{"formula": "slab model of the tetragonal ZrO₂ (112) surface (P42/nmc, free-standing, 16 cation layers)", "case": "pristine surface, indexed using lattice parameters 3.6, 3.6 and 5.2 Å", "xc": "one-shot HSE06 on r2SCAN+rVV10 orbitals and geometries", "remark": "not checked against measurements; it may have no barrier to the lower form; only metastable", "surface energy (mean of both faces) [J m⁻²]": 1.53, "total energy relative to the bulk m-phase (P21/c) [meV per cation]": 318.0}
{"formula": "H⁺ release from aqueous [Ru(C₅H₇O₂)(H₂O)₄]⁺ to form dissolved [Ru(C₅H₇O₂)(OH)(H₂O)₃]", "case": "ligand, in any protonation state: acetylacetonate", "xc": "r2SCAN-D4/SMD//B3LYP-D4 with no outer waters and a literature proton hydration energy", "remark": "the same calculation in ωB97M-V/SMD missed its lab check; the method's mean absolute error on like measurements is 4.0 log units; a structure keeps a stray imaginary mode", "pKa (25 °C)": 10.4}
{"formula": "amorphous HfO₂ with a surface OH density of 6.7 nm⁻²", "case": "O atom (in C4H10O3P; bonded to H and P; donating an H bond to O) of reacted BuPO3H2 (split into C4H10O3P (on Hf) and H (on O)), surface coverage 0.42 nm⁻²", "xc": "r2SCAN ΔSCF on r2SCAN+rVV10 geometries", "remark": "not checked against measurements; one small patch, and a learned potential made the glass; other products may be lower", "core-level O 1s binding-energy shift (relative to O bonded to H and P in gaseous BuPO3H2) [eV]": -2.51, "initial-state part of the O 1s shift (relative to O bonded to H and P in gaseous BuPO3H2) [eV]": -1.14, "final-state (screening) part of the O 1s shift (relative to O bonded to H and P in gaseous BuPO3H2) [eV]": -1.37}
{"formula": "silicon carbide", "sg": "P6₃mc", "case": "helium interstitial at an a-type edge dislocation threading along [0001], 4H form, slip vector 1/3⟨11-20⟩ on (11̄00), line sense along [0001], best core structure found by energy, defect repeat distance along the line 10.1 Å", "xc": "dielectric-dependent r2SCAN hybrid on r2SCAN geometries", "remark": "the same calculation in r2SCAN missed its lab check in Si; may not be converged with the cell's size; a better reconstructed core would probably bind less", "dislocation binding energy of the defect with charge 0, positive if attractive [eV]": 1.55}
{"formula": "aqueous cleavage of the Ge-Ge bond of Ge(OH)-Ge at a corner of a ten-atom cage cut from germanium and capped with H, as on a (111) face (a cluster model of germanium) by water", "case": "3 additional explicit water molecules, pure water, associative mechanism", "xc": "PBE0-D3(BJ)/SMD//B3LYP-D4", "remark": "this method missed its lab check", "Gibbs free energy of the reactant complex relative to the separated reactants at 25 °C [kJ mol⁻¹]": 6.7, "relative free energy ΔG of the adduct IM1 at 25 °C (separated reactants taken as zero) [kJ mol⁻¹]": 124.5, "ΔG of the second intermediate vs. separated reactants (bond broken, new group bound to the center, 25 °C) [kJ mol⁻¹]": 135.0, "G_rel of intermediate 3 (bond cleaved, new substituent on the central atom, 25 °C, zero at isolated reactants) [kJ mol⁻¹]": 134.8, "Gibbs free energy of the product complex relative to the separated reactants at 25 °C [kJ mol⁻¹]": 36.0}
{"formula": "In-Ga-O in the amorphous phase (In:Ga at. ratio 1:1)", "case": "O atom (bonded to 2 In and 1 Ga at 1.81 to 2.10 Å), defect-free quenched configuration #7", "xc": "r2SCAN with semicore states", "remark": "such values missed their lab check; a learned potential made the glass", "C_Q (e²qQ/h) of ¹⁷O [MHz]": 4.95}
{"formula": "zinc blende polymorph of AlN with an anion-site As fraction of 2.08%", "case": "Al₄₈N₄₇As supercell, zero stress", "xc": "DFT-PBEsol", "remark": "not checked against measurements", "energy relative to the wurtzite phase [meV per formula unit]": 41.7}
{"formula": "aqueous scission of the gallium–nitrogen bond in Ga(OH)F(H₂O)-NHGa(OH)₂(H₂O) (a molecular model for GaN) by HF in the presence of H₃O⁺", "case": "pathway with the new ligand coordinating to the metal first, 3 additional explicit waters, preformed etchant complex at 1 mol/L", "xc": "ωB97M-V/SMD//B3LYP-D4", "remark": "this method missed its lab check; includes the metal's uptake of water; the metal may hold too few waters; forms with a further bridge, which can be much lower, were left out", "electronic complexation energy (reactant complex minus separated reactants) [kJ mol⁻¹]": -133.9, "electronic energy of the first transition state (Ga-F bond formation) relative to the separated reactants [kJ mol⁻¹]": -120.2, "electronic energy of the intermediate (bond intact, new non-water ligand on the metal) relative to separated reactants [kJ mol⁻¹]": -151.0, "E_elec(TS2, Ga–N breaking and H transfer) − E_elec(separated reactants) [kJ mol⁻¹]": -79.6, "electronic energy of the product complex relative to the isolated reactants [kJ mol⁻¹]": -186.2}
{"formula": "Ga₂O₃ with an amorphous structure", "case": "reaction Ga-O + NH3 → Ga-NH2 + H-O of one molecule with one Ga-O bond, lowest among the bonds of this kind examined", "xc": "r2SCAN on r2SCAN+rVV10 geometries", "remark": "the same calculation in r2SCAN+rVV10 missed its lab check on reaction energies; a learned potential made the glass; the search is unsure in glasses with a metal; the attacked bond doesn't fully break; includes a lasting rearrangement of the glass", "E(product) − E(empty glass) − E(free molecule) [eV]": -0.83}
{"formula": "reaction Pt(acac)2(g) → Pt(s) + 3 C2H4(g) + 4 CO(g) + H2(g)", "case": "acac: acetylacetonate", "xc": "optB88-vdW//rev-vdW-DF2", "remark": "this method missed its lab check, putting depositions too far uphill", "E_elec(products) − E_elec(reactants) [eV]": 5.56, "Gibbs free energy change at 200 °C for gaseous reactants and products each at 1 bar [eV]": -0.37, "Gibbs free energy change at 300 °C for gaseous reactants and products each at 1 bar [eV]": -1.46, "Gibbs free energy change at 400 °C for gaseous reactants and products each at 1 bar [eV]": -2.53}
{"formula": "orthorhombic Sb2Se3", "sg": "Pnma", "case": "interstitial Ni", "xc": "r2SCAN+rVV10 with HSE06 band edges", "remark": "a lower state may be missing; such peaks were too low in GaN", "free-to-bound emission peak (radiative electron capture, initial q = +1) [eV]": 0.57}
{"formula": "SiMe3Cl adsorbed on fluorinated bixbyite In2O3(111), with 10.1 F per nm²", "case": "intact molecule, surface coverage 0.56 nm^-2", "xc": "RPBE-D3//r2SCAN+rVV10", "remark": "not checked against measurements; one of several forms of this termination; at best metastable, as a reacted form is lower in r2SCAN+rVV10", "adsorption energy, defined as E(adsorbate/surface) − E(surface) − E(free adsorbate) [eV]": -0.65}
{"formula": "diamond-cubic Ge", "sg": "Fd-3m", "case": "Al on Ge's site next to N on Ge's site, at the measured lattice, charge -2, Cs symmetry, local vibrational mode: the highest of 5, shared by the defect's N and Al", "xc": "DFT-r2SCAN", "remark": "the cell may be too small", "Δω_harm (¹⁴N → ¹⁵N at the defect N) [1/cm]": -17.6}
{"formula": "fluorinated anatase TiO₂(101) carrying 10.3 F/nm²", "case": "reaction Ti* + 4 F* + H(Me2amd)(g) → Ti vacancy + TiF3(Me2amd)(g) + HF(g) (Me2amd = N,N'-dimethylacetamidinate) at a top Ti atom (originally bonded to 4 O and 2 F), 1.16 nm² surface cell", "xc": "RPBE//r2SCAN+rVV10", "remark": "r2SCAN+rVV10 missed its lab check on which materials etch", "overall energy of reaction per atom etched [eV]": 1.85}
{"formula": "bare MgO(100)", "case": "ordered monolayer of the alcohol C4H10O (R-OH → RO* + H*, R = butyl, H* on a surface anion), 4.55 molecules per nm², 2 per cell", "xc": "rev-vdW-DF2", "remark": "not checked against measurements; protons moved, so the layer isn't quite the equation's product", "ΔE_rxn per molecule (vs uncoated surface + gas, negative if favourable) [eV]": -1.03, "reaction energy per unit area relative to the uncoated surface and gas-phase molecules (negative = favorable) [eV/nm²]": -4.7}
{"formula": "(101) surface of α-cristobalite SiO₂ with 4.9 Q³ silanols/nm²", "case": "band of the O-H stretch of weakly hydrogen-bonded OH bonded to Si (one mode per cell) at the reacting site before the step O-HfCl3* + tBuOH → O-HfCl2(OtBu)* + HCl (earlier: HfCl4 binds at O-H and loses Cl as HCl), cell area 1.6 nm²", "xc": "r2SCAN+rVV10", "remark": "such values missed their lab check in r2SCAN+rVV10; rough for a hydrogen-bonded group", "anharmonicity-corrected wavenumber (Morse model) [1/cm]": 3591}
{"formula": "HfO₂/SiO₂ dielectric stack on the (001) surface of Si₀.₇₅Ge₀.₂₅ constrained in plane to the Si lattice constant", "case": "added S atom (bonded to 2 Si at 2.11 Å with an angle of 101°; 0.6 Å into the amorphous SiO2 from the Si0.75Ge0.25/SiO2 interface at the channel's lower face) at a Si dangling bond (backed by two Ge and one Si) with added S (charge -1; 0.2 Å into the Si0.75Ge0.25 from the Si0.75Ge0.25/SiO2 interface at the channel's lower face) in a stack", "xc": "r2SCAN ΔSCF on HSE06 geometries", "remark": "atoms' shifts narrowly missed their lab check; one small model of the interface; the alloy is an ordered stand-in", "S 2p3/2 core-level energy below the Si₀.₇₅Ge₀.₂₅ valence band maximum, with one-point calibration to experiment [eV]": 161.79}
{"formula": "an α-In2Se3-type monolayer of AlInSe2Te (Se-Al-Te-In-Se from the bottom)", "case": "the polar form is the one with its fourfold metal below, uniform polarization reversal at fixed lattice, at the transition state", "xc": "r2SCAN+rVV10", "remark": "not checked against measurements", "shortest Al-Se bond distance (Al coordination number 6) [Å]": 2.50, "longest Al–Se bond length (6-fold coordinated Al) [Å]": 2.61, "shortest Al-Te bond distance (Al coordination number 6) [Å]": 2.82, "longest Al–Te bond length (6-fold coordinated Al) [Å]": 3.15, "shortest In-Se bond distance (In coordination number 4) [Å]": 2.61, "longest In–Se bond length (4-fold coordinated In) [Å]": 2.65}
{"formula": "theta-alumina", "case": "vacancy–N complex (V_Al–N_O), charge -3, spin 1/2, on the Al site with 4 O at a mean 1.77 Å and the O site with 3 Al at a mean 1.83 Å, about Cs symmetry, nucleus: Al with 6 O at 1.80 to 2.08 Å, part of the defect, 6.52 Å from the atom with the most spin", "xc": "DFT-HSE06", "remark": "the isotropic part lacks core polarization", "principal ²⁷Al hyperfine coupling of smallest magnitude [MHz]": -0.05, "²⁷Al principal hyperfine constant Aii (middle in magnitude) [MHz]": -0.07, "²⁷Al principal hyperfine constant Aii (largest in magnitude) [MHz]": 0.14}
{"formula": "tungsten carbide", "sg": "P6̄m2", "case": "Os substituting for C (Os_C), rich limits from the elemental reference phases or the onset of spontaneous vacancy formation, neglecting secondary compound phases", "xc": "PBEsol on r2SCAN geometries", "remark": "not checked against measurements", "solution energy of Os under W-rich conditions, relative to bulk Os [eV]": 8.26, "solution energy of Os under C-rich conditions, relative to bulk Os [eV]": 8.75}
{"formula": "amorphous Ga-Zn oxide (Ga:Zn = 2:1)", "case": "Ga atom (neighbours O at 1.85, 1.86, 1.88 and 1.88 Å; nearest metal Ga at 3.13 Å; 4.32 Å from the defect) at an O vacancy holding one H (charge 0; as H on metal; the missing O was bonded to 2 Ga and 2 Zn; nearest metals Zn at 1.9 Å, Ga at 2.0 Å, Zn at 2.4 Å, Ga at 2.4 Å and Zn at 3.4 Å)", "xc": "HSE06 on r2SCAN geometries", "remark": "not checked against measurements; a learned potential made the glass; it may ionize in a larger cell; this method's Ga and In couplings were 30 to 70% too small in two measured radicals; the isotropic part lacks core polarization; this form is never the stable one in HSE06", "isotropic hyperfine parameter for ⁶⁹Ga [MHz]": 125, "smallest-magnitude ⁶⁹Ga A-tensor principal value [MHz]": 122, "⁶⁹Ga hyperfine coupling Ayy (intermediate-magnitude principal value) [MHz]": 122, "principal value of A(⁶⁹Ga) with the largest magnitude [MHz]": 130}
{"formula": "(110) surface of molybdenum, initially bare, with 3.6 bromine atoms added per square nanometer", "case": "recoil ejection of MoBr from the surface, kick along the outward normal to the group MoBr as a whole with ligands that it shared with its neighbours, which has 10 Mo-Mo and 2 Br-Mo bonds to the surface and whose Mo lies 2.07 Å below the highest atom, 0.84 nm² cell at 0 K", "xc": "RPBE on r2SCAN geometries", "remark": "the same calculation in r2SCAN missed its lab check on differences between elements' cohesive energies", "energy to remove a neutral MoBr fragment to infinity without any relaxation [eV]": 7.57}
{"formula": "hydroxylated wurtzite ZnO(0001) (5.6 bridging OH/nm²)", "case": "O atom (in CHO2; bonded to C, and to Zn of the surface; one of 2 alike) of the adsorbed product of the step OH* + HCOOH → O2CH* + H2O, surface coverage 0.92 nm⁻²", "xc": "r2SCAN on r2SCAN+rVV10 geometries", "remark": "the slab has an unscreened polarization field; the product may have lower forms", "Bader atomic charge q(O) in the electronic ground state [e]": -1.25, "Q_Bader of O (final state, incl. core-hole charge) [e]": -0.72, "Bader electrons gained by the adsorbate upon core-hole creation (overestimates the charge transfer)": 0.21}
{"formula": "hexagonal lanthanum oxide", "case": "Sr–Hf complex (Sr_La–Hf_La), charge +1, spin 1/2, about C1 symmetry, nucleus: O with 1 Hf at 2.01 Å and 3 La at 2.52 to 2.81 Å, part of the defect, 2.42 Å from the atom with the most spin", "xc": "DFT-HSE06", "remark": "a lower, rearranged state exists", "p-projected spin magnetization within the atom's PAW sphere [electrons]": 0.195}
{"formula": "zircon (ZrSiO₄)", "case": "N–N complex (N_O–N_O), charge -1, spin 1/2, about C1 symmetry, nucleus: O with 1 Si at 1.62 Å and 2 Zr at 2.21 to 2.24 Å, 2.87 Å from the atom with the most spin", "xc": "PBEsol on HSE06 geometries", "remark": "this charge is never the stable one", "isotropic ¹⁷O HFCC [MHz]": -7.20, "anisotropic part b of the ¹⁷O hyperfine interaction (A∥ = a_iso + 2b) [MHz]": -2.91, "net spin within the atom's Voronoi cell [electrons]": 0.017}
{"formula": "a free-standing (011) film of 8 cation layers cut from polar orthorhombic (Pca21) Hf0.5Zr0.5O2", "case": "polar axis c, Hf and Zr in alternate planes, with 4 H2O taken up on each face and 1 × (H⁺ taken off on the positive face and H⁺ added on the negative face) per 37 Å² cell", "xc": "one-shot HSE06 on r2SCAN+rVV10 orbitals and geometries", "remark": "not checked against measurements", "surface energy (mean of both faces, relative to the crystal and free H2O at 0 K) [J m⁻²]": -0.28, "E_form from bulk monoclinic P21/c and free molecular H₂O at 0 K [meV per cation]": -17.2}
{"formula": "S-substitutional Si in freestanding ML 1T-ZrS₂", "xc": "r2SCAN+rVV10", "remark": "depends on the cell's size; a carrier spreads over the cell; a lower bound, as the guest's own compounds aren't counted; not checked against measurements", "E_f (q = 0, Zr-rich, μ_Si = μ(diamond-structure Si)) [eV]": 2.16, "E_f (q = 0, S-rich, μ_Si = μ(diamond-structure Si)) [eV]": 4.76}
{"formula": "single O vacancy in the near-interface region of an amorphous SiO₂/(010)-oriented β-Ga₂O₃ structure", "case": "at a depth of 4.3 Å in amorphous SiO₂ from interface 1, 2-fold coordinated by Si", "xc": "TASK", "remark": "one site in one model; a metastable level in HSE06; a nearby site is lower; a lower state of another sort isn't counted; not converged with the cell's size; the same calculation in HSE06 missed its lab check", "thermodynamic transition level ε(+2/+1) relative to the β-Ga₂O₃ VBM [eV]": 2.33}
{"formula": "initially unpassivated ZrN(100) with hydrogen adsorbed to an areal density of 14.3 atoms/nm²", "case": "0.84 nm² surface cell", "xc": "r2SCAN+rVV10", "remark": "a rebuilt layer, which a real surface needn't reach", "average Bader charge, before surface modification, on surface Zr atoms that receive 2 added H [e]": 1.99, "mean QTAIM (Bader) atomic charge of surface Zr in the modified surface, 2 added H attached [e]": 2.11, "avg. Zr-N back bond length, surface before modification, intact bonds, surface Zr with 2 added H [Å]": 2.263, "mean Zr–N back-bond length after modification, intact back bonds of surface Zr bonded to 2 added H [Å]": 2.278}
{"formula": "hydrogen-free silicon oxycarbide glass with 9 atomic percent carbon (simulated as Si₄₂C₁₀O₆₄)", "case": "reaction Si-C + HBr → Si-Br + H-C of one molecule with one Si-C bond, one representative site: d(Si–C) = 1.85 Å, attacked Si neighbors 3 O + 1 C, leaving C neighbors 4 Si, ∠Si–C–Si = 106°, 114°, 122° from this bond", "xc": "PBE0-D3(BJ) on r2SCAN+rVV10 geometries", "remark": "the glass is a bond-switching model; the highest of 3 saddles; a higher saddle may lie on the way; the search may have missed a lower form", "calculated zone-center band gap of the transition-state supercell [eV]": 3.96}
{"formula": "W(110)–amorphous HfO₂–W(110) junction with O added at an areal density of 6.2 nm⁻²", "case": "Hf atom (bonded to 6 O at 2.03 to 2.37 Å and 1 H at 2.17 Å; bonded to the added H; 3.0 Å into the amorphous HfO2 from the electrode's outer plane) at H on O's site (1.3 Å outside the electrode's outer plane) in a stack", "xc": "r2SCAN ΔSCF", "remark": "atoms' shifts narrowly missed their lab check; one small model of the interface; the stack has a lower, rebuilt form; without the defect, a final state screened by an electron from the metal, up to 1 eV under the poorly screened one; a final state screened by an electron from the metal, up to 1 eV under the poorly screened one; the frozen core made Hf's shifts 21% too large in test molecules", "ΔBE (Hf 4f, same atom, with defect minus without) [eV]": -0.20}
{"formula": "Si-decorated Σ11 (332)[11̄0] STGB of FCC Al", "case": "occupying Al lattice sites, 2.67 solutes per nm²", "xc": "r2SCAN + Landauer transport", "remark": "this method missed its lab check on pure metals' clean boundaries; may not be converged", "impurity-induced excess boundary resistance (resistance × area) [fΩ m²]": -0.016, "area-specific resistance [fΩ m²]": 0.351, "average probability of electron reflection [%]": 32.8, "Landauer conductance per unit cross-sectional area [×10¹⁵ S/m²]": 0.9342}